Simulation summary

Task: estimate the GLLB-SC result for CaBiAsO6 in P312, No. 149 (-0.5% (11-20) biaxial strain).
Answer: calculated band gap 3.69 eV

Task: estimate the r2SCAN+rVV10 result for diphosphorus triselenide in P21/m, No. 11.
Answer: volume 23.2 Å³ per atom

Task: estimate the HSE12 result for Cu2Sb-type manganese aluminum germanide.
Answer: magnetic moment 1.26 μB per atom
When it is measured, the saturation moment per atom is 0.567 μB (Cu2Sb type, spontaneous moment).

Q: What does DD-RSH-CAM give for Ba4SiGeS4Se4 in Pm, No. 6 ([010] axis strained uniaxially by +0.75%)?
A: The calculated smallest direct gap is 3.903 eV.

Task: estimate the PBEsol result for Ba2AgP in R3m, No. 160.
Answer: elastic constant C33 35.99 GPa, elastic constant C44 14.47 GPa, Poisson's ratio (Hill average) 0.290, longitudinal speed of sound in a polycrystal 2.899 km/s, transverse speed of sound in a polycrystal 1.577 km/s and elastic Debye temperature 158.1 K

Task: estimate the PBEsol result for Ga2AlN2As in P3m1.
Answer: volume 14.2 Å³ per atom

Q: What does MACE-MPA-0 (machine-learned potential) give for CaCdOSe in P63mc, No. 186?
A: The volume is 21.4 Å³ per atom.

Task: estimate the B3PW91 result for Al2B4N5Sb in R3, No. 146 (constrained to the Al2B4N5As lattice).
Answer: calculated smallest direct gap 4.163 eV